Crystal, Symmetry, System, Functional, Remark, Surface energy σ [J/m²], expt.
corundum-type Ti2O3(10-11) surface, "R-3c, no. 167", slab thickness = 8.3 Å, BLYP, doubtful: it includes the strain energy of another functional's geometry, 1.5, -
Ta2NbAl9(100) surface, "C2/m, no. 12", slab thickness = 4.2 Å, LDA, -, 2.5, -
Mn3Pd2Au, Cmmm, "(010) surface, 12.0 Å film", MACE-MPA-0 (machine-learned potential), -, 1.4, -
PtNiAl3(11-20) surface, "P3m1, no. 156", slab thickness = 4.1 Å, r²SCAN, -, 1.7, -
AlGaN2, P3m1, "(11-20) surface, 4.7 Å film", PET-MAD-S 1.6 (machine-learned potential), -, 2.2, -
ScZnInO4, R3m, "(11-20) surface, 6.8 Å film", r²SCAN, doubtful: it includes the strain energy of another functional's geometry, 1.2, -
fluorite-type SrF2(111) surface, -, slab thickness = 13.3 Å, GGA-PBE, doubtful: it includes the strain energy of another functional's geometry, 0.3, "surface energy = 0.42 J/m² (single crystal, (111) face, cleavage)"
corundum-type In2O3(0001) surface, "R-3c, no. 167", slab thickness = 7.4 Å, PBE+rVV10L, doubtful: it includes the strain energy of another functional's geometry, 1.2, -
Pd, Fm-3m, "(111) surface, 13.7 Å film", revPBE, doubtful: it includes the strain energy of another functional's geometry, 1.1, "Pd (fcc, Fm-3m): mean surface energy = 2.1 J/m²"
alpha-Al2O3(0001) surface, -, slab thickness = 8.7 Å, r²SCAN, doubtful: it includes the strain energy of another functional's geometry, 1.8, "Al2O3 (R-3c): mean surface energy = 1 J/m² (from equilibrium with liquid nickel, sessile drop)"
Ga2BAs3(11-20) surface, "P3m1, no. 156", slab thickness = 3.9 Å, r²SCAN, -, 0.4, -
GaAlInP3(11-20) surface, "P3m1, no. 156", slab thickness = 7.9 Å, SevenNet-l3i5 (machine-learned potential), -, 0.7, -
In2GaSb3, I-4m2, "(100) surface, 9.0 Å film", LDA, doubtful: it includes the strain energy of another functional's geometry, 0.6, -
AlTaO4(010) surface, "Pbcn, no. 60", slab thickness = 16.9 Å, SevenNet-0 (machine-learned potential), -, 1.1, -
In, Im-3m, "(110) surface, 13.5 Å film", PET-OMat-S (machine-learned potential), -, 0.3, In (I4/mmm): mean surface energy = 0.63 J/m² (generally measured just below the melting point)
CSi3, R3m, "(11-20) surface, 8.2 Å film", PET-OMat-S (machine-learned potential), -, 0.9, -